Relaxed structures from a DFT study of Bi on As's site at the perfect screw dislocation in GaAs (F-43m)

They can include metastable forms and reference structures, such as a clean host or a free molecule. Learned potentials proposed many of the starting structures, and made any amorphous part.

The defect in the dipole's cell (As287BiGa288, charge +1), relaxed in r2SCAN:
576
Lattice="21.2493 -19.6576 2.0034 20.655 19.6576 -2.0062 0 0 16.0337" pbc="T T T"
Ga 30.105 10.236 -0.971
As 27.773 9.473 -0.755
Ga 13.839 6.881 -0.673
As 13.846 9.332 -0.74
As 25.464 6.185 -0.565
Ga 16.156 10.174 -0.594
Ga 23.122 10.262 -0.57
As 16.156 12.63 -0.556
Ga 25.428 13.563 -0.595
As 18.509 6.123 -0.507
Ga 20.818 6.965 -0.49
As 20.809 9.421 -0.531
As 23.114 12.72 -0.508
Ga 18.464 13.474 -0.47
Ga 18.535 3.671 -0.363
As 18.441 15.928 -0.32
Ga 20.739 16.785 -0.294
Ga 40.746 0.405 0.034
As 20.671 19.234 -0.021
Ga 5.79 0.486 0.111
As 25.698 -3.653 0.383
Ga 14.117 -2.954 0.382
Ga 29.988 0.553 0.383
As 5.688 2.925 0.386
Ga 35.987 3.614 0.44
Ga 28.011 -2.806 0.463
As 33.682 2.741 0.622
Ga 8.003 3.698 0.621
As 11.849 -3.881 0.693
As 8.009 6.164 0.734
As 30.406 -6.946 0.837
Ga 11.808 -6.296 0.774
Ga 31.286 6.959 0.907
As 10.336 9.399 0.983
As 31.29 9.416 0.984
As 9.457 -6.966 1.12
Ga 10.329 6.938 1.064
Ga 32.72 -6.169 1.216
As 28.94 6.257 1.215
Ga 12.669 10.162 1.217
As 32.709 -3.692 1.317
As 12.724 2.783 1.329
Ga 28.957 3.833 1.292
Ga 26.612 10.288 1.29
As 15.018 6.084 1.374
Ga 24.299 7.001 1.445
As 17.325 9.376 1.426
As 24.294 9.458 1.418
As 26.613 12.748 1.362
Ga 14.985 13.443 1.436
Ga 7.04 -2.765 1.526
Ga 15.027 3.628 1.52
As 21.987 6.158 1.521
Ga 17.33 6.92 1.475
Ga 19.636 10.216 1.474
As 19.627 12.671 1.527
Ga 21.935 13.515 1.521
As 4.739 -3.635 1.584
Ga 35.035 -2.935 1.597
As 26.664 2.908 1.575
As 10.708 -0.567 1.659
As 19.705 2.852 1.677
Ga 22.007 3.702 1.662
As 21.901 15.968 1.681
As 34.914 -0.489 1.941
Ga 12.94 0.368 1.917
Ga 26.6 0.437 1.886
As 17.494 -0.452 2.021
As 24.332 -0.394 1.976
Ga 2.29 0.442 2.006
Ga 19.784 0.404 1.966
Ga 37.232 0.374 2.024
As 6.958 -0.33 2.094
As 20.013 -16.803 2.299
Ga 22.314 -15.949 2.311
As 22.193 -3.689 2.285
Ga 17.564 -2.904 2.274
Ga 24.493 -2.835 2.321
As 22.287 -13.494 2.449
As 19.921 -6.985 2.444
Ga 22.23 -6.143 2.446
As 15.265 -3.75 2.404
As 37.175 2.816 2.396
Ga 4.536 3.734 2.408
Ga 17.628 -12.74 2.496
Ga 24.598 -12.658 2.52
As 17.62 -10.282 2.547
As 24.595 -10.199 2.549
Ga 19.933 -9.443 2.495
Ga 15.276 -6.204 2.542
As 15.313 -13.579 2.597
As 26.912 -6.9 2.605
As 29.267 -3.621 2.604
Ga 10.608 -2.912 2.613
Ga 26.908 -9.357 2.681
As 9.174 3.014 2.722
Ga 12.964 -9.473 2.763
As 12.966 -7.024 2.775
Ga 29.243 -6.093 2.783
Ga 32.477 3.646 2.754
As 32.476 6.11 2.84
Ga 30.004 0.628 2.95
Ga 30.109 10.253 3.039
Ga 9.075 0.61 3.067
As 11.523 6.105 3.136
As 33.926 -7.046 3.211
Ga 8.286 -6.097 3.188
Ga 11.522 3.639 3.231
As 30.124 3.032 3.266
Ga 13.842 6.907 3.337
Ga 27.776 7.021 3.269
As 13.837 9.365 3.268
As 27.779 9.475 3.266
As 8.311 -3.626 3.362
Ga 31.564 -2.913 3.365
As 25.463 6.192 3.442
Ga 16.154 10.184 3.414
Ga 23.119 10.255 3.439
Ga 25.424 13.555 3.406
As 18.501 6.112 3.502
Ga 20.811 6.958 3.516
As 20.806 9.414 3.477
As 16.149 12.641 3.452
As 23.112 12.711 3.499
Ga 18.459 13.48 3.539
As 36.226 -3.76 3.58
Ga 3.545 -2.83 3.647
As 16.213 2.808 3.583
Ga 18.523 3.656 3.647
Ga 25.483 3.736 3.559
Ga 38.525 -2.908 3.702
As 23.179 2.892 3.682
As 18.432 15.936 3.69
Ga 20.731 16.79 3.719
As 27.889 -0.332 3.879
As 38.465 -0.456 3.962
As 3.392 -0.391 3.992
As 20.946 -0.422 3.99
Ga 16.253 0.37 3.965
Ga 23.22 0.442 3.957
Ga 40.755 0.403 4.008
As 20.65 19.24 3.996
As 13.928 -0.482 4.068
Ga 5.657 0.442 4.074
Ga 33.896 0.369 4.074
As 23.483 -16.767 4.291
Ga 18.83 -15.997 4.334
As 18.731 -3.726 4.292
Ga 21.029 -2.872 4.26
As 31.657 -0.563 4.328
Ga 18.758 -6.18 4.442
As 25.687 -3.636 4.387
Ga 14.073 -2.926 4.39
Ga 27.989 -2.768 4.441
As 5.711 2.91 4.396
As 18.803 -13.54 4.479
As 25.763 -13.47 4.531
Ga 21.114 -12.696 4.461
As 21.105 -10.238 4.502
Ga 23.419 -9.398 4.537
As 16.45 -7.02 4.531
As 23.41 -6.939 4.475
Ga 35.987 3.635 4.462
Ga 14.146 -12.759 4.646
Ga 16.456 -9.475 4.568
Ga 25.725 -6.097 4.564
Ga 28.076 -12.652 4.701
As 14.144 -10.307 4.716
As 28.077 -10.199 4.706
As 11.74 -3.66 4.679
As 33.682 2.787 4.651
Ga 7.997 3.834 4.681
As 30.413 -6.969 4.849
Ga 11.756 -6.145 4.775
As 7.988 6.255 4.758
Ga 30.403 -9.425 4.936
Ga 31.28 6.947 4.908
As 10.34 9.408 4.992
As 31.286 9.407 4.986
As 9.448 -6.941 5.137
Ga 10.333 6.951 5.07
Ga 32.764 -6.3 5.203
As 28.952 6.188 5.236
As 32.805 -3.882 5.283
Ga 28.942 3.729 5.344
Ga 12.669 10.168 5.25
Ga 26.598 10.3 5.293
As 12.717 2.734 5.369
As 15.012 6.069 5.38
As 17.324 9.372 5.431
As 24.289 9.453 5.427
As 26.596 12.75 5.373
Ga 7.059 -2.807 5.5
Ga 15.024 3.605 5.537
As 21.982 6.159 5.528
Ga 17.326 6.913 5.484
Ga 24.292 6.996 5.454
Ga 19.637 10.215 5.482
As 19.63 12.673 5.532
Ga 14.985 13.442 5.455
Ga 21.941 13.519 5.527
As 4.745 -3.65 5.584
Ga 35.076 -2.959 5.598
As 26.633 2.929 5.581
Ga 9.039 0.558 5.673
As 19.704 2.852 5.682
Ga 22.006 3.706 5.664
As 21.913 15.976 5.684
Ga 26.704 0.485 5.843
As 35.138 -0.508 5.949
Ga 19.763 0.402 5.939
As 17.486 -0.461 5.967
As 6.833 -0.387 6.026
As 24.408 -0.378 5.975
Ga 2.285 0.441 6.049
Ga 37.381 0.376 6.026
Ga 12.845 0.329 6.133
As 20.011 -16.807 6.302
Ga 22.311 -15.958 6.313
As 22.2 -3.681 6.3
Ga 17.554 -2.909 6.268
Ga 24.5 -2.822 6.334
As 15.256 -3.76 6.384
As 37.196 2.811 6.396
Ga 4.532 3.731 6.39
As 22.287 -13.503 6.455
Ga 17.63 -12.733 6.507
Ga 24.598 -12.662 6.529
Ga 19.935 -9.438 6.507
As 19.924 -6.981 6.457
Ga 15.273 -6.214 6.536
Ga 22.234 -6.139 6.457
As 15.316 -13.566 6.617
As 17.622 -10.276 6.56
As 24.588 -10.207 6.556
As 26.898 -6.929 6.607
As 29.221 -3.659 6.577
Ga 12.959 -9.479 6.736
Ga 26.907 -9.387 6.683
As 12.956 -7.024 6.722
As 9.169 2.87 6.655
Ga 29.22 -6.118 6.78
Ga 10.606 -3.013 6.826
Ga 32.434 3.648 6.783
As 31.643 -0.589 6.923
As 32.457 6.112 6.853
Ga 30.105 10.24 7.046
As 10.692 -0.588 7.084
As 11.507 6.1 7.139
Ga 8.266 -6.103 7.209
Ga 31.555 -3.022 7.164
Ga 11.477 3.639 7.207
Ga 27.76 7.046 7.242
As 33.922 -7.041 7.261
As 30.109 2.906 7.32
Ga 13.838 6.885 7.343
As 13.844 9.337 7.274
As 27.769 9.487 7.258
As 8.269 -3.646 7.402
As 25.46 6.19 7.448
Ga 16.156 10.175 7.422
Ga 23.123 10.262 7.448
Ga 25.428 13.562 7.424
As 18.509 6.123 7.512
Ga 20.819 6.965 7.528
As 20.81 9.421 7.487
As 16.154 12.631 7.461
As 23.114 12.72 7.511
Ga 18.462 13.474 7.546
As 36.221 -3.762 7.611
Ga 3.56 -2.823 7.649
As 16.239 2.815 7.6
Ga 25.474 3.734 7.593
Ga 38.52 -2.911 7.722
As 23.168 2.893 7.688
Ga 18.536 3.67 7.656
As 18.441 15.929 7.697
Ga 20.739 16.785 7.723
As 27.743 -0.405 7.928
Ga 33.807 0.335 7.872
Ga 23.196 0.441 7.927
As 38.474 -0.462 8.014
As 3.489 -0.379 8.006
As 20.91 -0.419 7.982
Ga 16.422 0.379 7.97
Ga 40.748 0.403 8.039
As 20.666 19.234 7.991
As 14.182 -0.504 8.056
Ga 5.791 0.485 8.129
Ga 29.932 0.589 8.234
As 23.477 -16.766 8.302
Ga 18.839 -15.989 8.342
As 18.716 -3.72 8.298
Ga 21.015 -2.869 8.264
Ga 18.747 -6.177 8.45
As 25.683 -3.661 8.396
Ga 14.118 -2.953 8.399
As 5.689 2.925 8.403
As 18.808 -13.537 8.486
As 25.764 -13.471 8.542
Ga 21.117 -12.697 8.466
As 21.105 -10.242 8.509
Ga 23.417 -9.405 8.546
As 16.437 -7.013 8.54
As 23.404 -6.949 8.484
Ga 27.995 -2.827 8.469
Ga 35.981 3.61 8.454
Ga 16.445 -9.471 8.577
Ga 25.717 -6.117 8.571
As 33.668 2.738 8.624
Ga 8.003 3.697 8.638
Ga 14.13 -12.745 8.658
Ga 28.071 -12.633 8.744
As 14.123 -10.281 8.724
As 28.075 -10.185 8.732
As 11.85 -3.879 8.71
Ga 11.809 -6.294 8.791
As 8.009 6.163 8.752
Ga 30.409 -9.419 8.947
As 30.405 -6.957 8.852
Ga 31.287 6.964 8.924
As 10.335 9.398 9.001
As 31.291 9.421 9
As 9.457 -6.963 9.137
Ga 10.329 6.938 9.082
Ga 32.723 -6.179 9.206
As 28.93 6.292 9.222
Ga 12.667 10.168 9.231
As 32.719 -3.706 9.282
As 12.724 2.784 9.347
Ga 28.936 3.879 9.293
Ga 26.612 10.287 9.311
As 15.017 6.088 9.391
As 17.324 9.377 9.444
As 24.294 9.458 9.436
As 26.613 12.748 9.381
Ga 7.039 -2.765 9.544
Ga 15.027 3.63 9.538
As 21.989 6.158 9.54
Ga 17.33 6.921 9.493
Ga 24.3 7.001 9.463
Ga 19.635 10.217 9.492
As 19.625 12.672 9.545
Ga 14.98 13.445 9.451
Ga 21.933 13.515 9.539
As 4.738 -3.636 9.602
Ga 35.041 -2.928 9.609
As 26.658 2.912 9.582
As 10.708 -0.566 9.677
As 19.707 2.852 9.696
Ga 22.009 3.701 9.681
As 21.899 15.969 9.7
As 34.939 -0.475 9.914
Ga 12.941 0.369 9.935
Ga 26.555 0.438 9.871
As 17.496 -0.452 10.04
As 24.299 -0.399 9.979
Ga 2.286 0.441 10.022
Ga 19.786 0.404 9.986
Ga 37.256 0.379 10.013
As 6.957 -0.33 10.113
As 20.013 -16.805 10.313
Ga 22.313 -15.952 10.326
As 22.188 -3.692 10.302
Ga 17.565 -2.904 10.292
Ga 24.487 -2.838 10.337
As 15.265 -3.749 10.421
As 37.178 2.82 10.408
Ga 4.535 3.732 10.425
As 22.284 -13.499 10.464
Ga 17.625 -12.743 10.513
Ga 24.593 -12.665 10.536
Ga 19.931 -9.445 10.512
As 19.918 -6.988 10.461
Ga 22.227 -6.146 10.464
As 15.308 -13.582 10.612
As 17.618 -10.284 10.563
As 24.586 -10.209 10.565
As 26.893 -6.923 10.621
Ga 15.277 -6.203 10.558
As 29.232 -3.675 10.601
Ga 10.608 -2.912 10.63
Ga 26.898 -9.374 10.698
As 9.174 3.014 10.74
Ga 12.965 -9.471 10.778
As 12.967 -7.022 10.791
Ga 29.22 -6.132 10.796
Ga 29.842 0.728 10.787
Ga 32.48 3.638 10.762
As 32.476 6.106 10.855
Ga 9.074 0.61 11.085
Ga 30.111 10.252 11.058
As 33.919 -7.04 11.223
Ga 8.287 -6.096 11.206
Ga 11.522 3.64 11.248
As 11.522 6.107 11.154
Ga 31.546 -3.057 11.323
As 30.105 3.082 11.258
Ga 27.779 7.018 11.296
As 13.833 9.373 11.286
As 27.78 9.473 11.288
As 8.312 -3.626 11.38
Ga 13.84 6.913 11.354
Ga 16.151 10.188 11.431
Ga 25.424 13.553 11.425
As 18.502 6.112 11.519
As 25.466 6.19 11.461
Ga 20.813 6.957 11.534
As 20.806 9.414 11.494
Ga 23.119 10.254 11.457
As 16.144 12.644 11.469
As 23.111 12.711 11.516
As 36.223 -3.756 11.595
As 16.215 2.809 11.6
Ga 25.488 3.735 11.577
Ga 18.454 13.484 11.556
Ga 38.523 -2.903 11.718
Ga 3.543 -2.831 11.665
As 23.184 2.891 11.702
Ga 18.524 3.656 11.665
As 18.426 15.94 11.709
Ga 20.727 16.792 11.737
As 27.838 -0.33 11.857
As 38.461 -0.451 11.976
As 3.388 -0.392 12.01
As 20.953 -0.421 12.013
Ga 16.256 0.371 11.984
Ga 23.229 0.441 11.982
Ga 40.753 0.404 12.023
As 20.641 19.242 12.017
As 13.93 -0.482 12.085
Ga 5.653 0.442 12.092
Ga 34.073 0.444 12.081
As 23.482 -16.769 12.308
Ga 18.832 -15.994 12.347
As 18.734 -3.725 12.31
Ga 21.032 -2.872 12.28
Bi 31.627 -0.52 12.307
As 25.69 -3.634 12.402
Ga 14.074 -2.926 12.407
Ga 27.997 -2.77 12.444
As 5.709 2.909 12.414
As 18.805 -13.537 12.495
As 25.762 -13.472 12.547
Ga 21.116 -12.694 12.477
As 21.105 -10.237 12.519
As 16.451 -7.018 12.547
As 23.409 -6.939 12.493
Ga 18.759 -6.179 12.459
Ga 36.014 3.671 12.478
Ga 16.456 -9.473 12.584
Ga 23.419 -9.398 12.554
Ga 25.723 -6.097 12.581
Ga 14.145 -12.756 12.662
Ga 28.075 -12.655 12.719
As 14.144 -10.305 12.731
As 28.075 -10.203 12.724
As 11.741 -3.661 12.696
As 33.719 2.831 12.665
Ga 7.996 3.834 12.699
Ga 11.757 -6.145 12.792
As 7.987 6.255 12.776
As 30.412 -6.973 12.867
Ga 31.284 6.941 12.927
Ga 30.401 -9.426 12.955
As 10.339 9.41 13.012
As 31.287 9.402 13.004
Ga 10.333 6.953 13.089
As 9.449 -6.942 13.154
Ga 32.771 -6.317 13.236
As 32.799 -3.906 13.308
As 28.96 6.171 13.261
Ga 12.669 10.168 13.277
Ga 26.601 10.294 13.315
As 12.717 2.734 13.385
Ga 28.953 3.706 13.386
As 15.011 6.07 13.395
As 17.322 9.373 13.446
As 24.29 9.451 13.445
As 26.597 12.746 13.392
Ga 7.059 -2.808 13.518
As 21.984 6.158 13.546
Ga 17.325 6.914 13.5
Ga 24.295 6.993 13.474
Ga 19.636 10.216 13.498
As 19.629 12.674 13.547
Ga 14.982 13.443 13.475
Ga 21.94 13.52 13.543
As 4.744 -3.651 13.602
Ga 35.067 -2.957 13.611
As 26.638 2.928 13.603
Ga 15.024 3.606 13.553
Ga 9.038 0.557 13.69
As 19.707 2.851 13.7
Ga 22.01 3.704 13.684
As 21.912 15.977 13.7
Ga 26.73 0.489 13.871
As 17.492 -0.461 13.986
As 35.167 -0.506 13.998
As 6.831 -0.387 14.042
As 24.429 -0.377 14.002
Ga 19.771 0.401 13.961
Ga 12.844 0.328 14.149
Ga 2.279 0.442 14.068
Ga 37.403 0.377 14.061
As 20.01 -16.805 14.318
Ga 22.311 -15.957 14.33
As 22.208 -3.678 14.318
Ga 17.556 -2.909 14.286
As 15.258 -3.76 14.401
Ga 24.511 -2.821 14.355
As 37.203 2.816 14.413
Ga 4.531 3.732 14.407
As 22.288 -13.501 14.471
Ga 17.643 -12.717 14.524
Ga 24.599 -12.66 14.545
Ga 19.941 -9.43 14.524
As 19.928 -6.974 14.475
Ga 22.239 -6.134 14.476
As 15.332 -13.538 14.633
As 17.629 -10.264 14.577
As 24.59 -10.205 14.573
As 26.901 -6.924 14.623
Ga 15.274 -6.214 14.553
As 29.229 -3.645 14.598
Ga 26.908 -9.383 14.699
As 12.957 -7.025 14.739
As 9.168 2.87 14.672
Ga 12.96 -9.48 14.753
Ga 29.223 -6.107 14.794
Ga 10.606 -3.014 14.843
Ga 32.441 3.642 14.818
As 32.463 6.108 14.872
As 10.691 -0.589 15.1
As 31.672 -0.608 15.11
Ga 8.266 -6.105 15.226
Ga 31.571 -3.037 15.216
Ga 11.476 3.638 15.223
As 11.507 6.099 15.156
As 33.921 -7.042 15.301
Ga 27.77 7.028 15.269
As 8.269 -3.648 15.419
As 30.132 2.853 15.358
As 36.213 -3.759 15.628
As 16.238 2.814 15.615
Ga 25.48 3.729 15.619
Ga 38.514 -2.908 15.742
Ga 3.559 -2.822 15.666
As 23.173 2.891 15.708
Ga 33.824 0.328 15.934
As 3.487 -0.378 16.022
As 20.924 -0.417 16.004
As 27.79 -0.385 15.973
Ga 16.42 0.379 15.985
Ga 23.218 0.439 15.956
As 14.181 -0.505 16.071
As 38.471 -0.46 16.057
As 23.475 -16.764 16.32
As 18.719 -3.718 16.315
Ga 21.02 -2.867 16.282
Ga 18.843 -15.985 16.36
As 18.813 -13.532 16.503
Ga 21.122 -12.693 16.484
As 21.11 -10.237 16.526
As 23.411 -6.943 16.502
Ga 18.749 -6.174 16.467
As 25.765 -13.469 16.559
Ga 16.447 -9.468 16.595
Ga 23.422 -9.399 16.563
As 16.438 -7.011 16.558
Ga 25.725 -6.108 16.589
Ga 14.134 -12.742 16.677
As 14.125 -10.279 16.742
As 28.077 -10.18 16.749
Ga 28.071 -12.629 16.762
Ga 30.409 -9.41 16.966
